DFT results

* m-ZrO<sub>2</sub>, complex formed by Ge on the Zr site and Ca on the Zr site, charge state -2: r2SCAN meta-GGA q<sub>Bader</sub>(O) at 3.1 Å from the defect centre (mean of 2 atoms, lower-valued of 2 distinct sets there) -1.35 e, partial charge q from Bader analysis of one O atom 3.1 Å away from the defect center, the higher in signed value of 2 types there -1.29 e, net Bader charge of one oxygen atom located 3.2 Å from the centre of the defect -1.30 e, average net Bader charge of 2 oxygen atoms at a distance of 3.4 Å from the defect centre -1.31 e, average net Bader charge of 2 oxygen atoms at a distance of 3.9 Å from the defect centre -1.35 e, net Bader charge of one oxygen atom located 4.3 Å from the centre of the defect -1.36 e
* hydroxylated monoclinic HfO<sub>2</sub>(-111) surface (2.3 terminal OH/nm², 2.3 bridging OH/nm²), O atom (in C2CoNO3; bonded to C; one of 2 alike) of the adsorbed product of the step Co(CO)3(NO) → Co(CO)2(NO)* + CO, coverage 0.76 × 10¹⁴ cm⁻²: r²SCAN on r²SCAN+rVV10 geometries (remark: the product may have lower forms; less sure, as electrons probably drifted into a level that the hole pulls down) QTAIM charge of O in the presence of the core hole, including the hole's charge -0.68 e, gain in QTAIM electron population of the adsorbate due to the core hole (exaggerates the charge transfer) 0.20
* hexagonal La<sub>2</sub>O<sub>3</sub>, complex formed by a missing La atom and Ge on the La site, charge -2, atom: O with 1 Ge at 1.76 Å and 3 La at 2.53 to 3.06 Å, 1.8 Å from the defect: r2SCAN meta-GGA ground-state Bader charge of O -1.34 e, Δq<sub>Bader</sub>(O) relative to the pristine bulk 0.03 e
* HfZrO4 (space group Pc), Al on Zr's site next to La on Zr's site, polar orthorhombic phase, Hf and Zr in alternate (001) planes, charge -2: r2SCAN meta-GGA net Bader charge of one oxygen atom located 4.1 Å from the centre of the defect -1.31 e, net Bader charge of one hafnium atom located 4.9 Å from the centre of the defect 2.64 e